Calculated properties

CaY2Ti2O7 [Cm], double counting: following, bands: pbesol, kelvin: 600 / PBEsol+DMFT at 600 K, paramagnetic / gap of the paramagnet by DMFT: 0.5 eV / paramagnet's largest lasting local moment along one axis by DMFT: 0.91 μB / largest instantaneous local moment along one axis by DMFT: 1.33 μB